Simulation summary

The (010) surface of PtNi3Si4 (P21/m) (3.4 Å film) was studied in GGA-PBEsol, where its mean density of states in a window of roughly ±0.2 eV centred on EF equals 0.476 states/eV per atom.

The (010) surface plane of Pd2Y7Se2 (No. 44) (t_film = 7.6 Å) was studied in r²SCAN, where its mean density of states in a window of roughly ±0.2 eV centred on EF equals 1.192 states/eV per atom.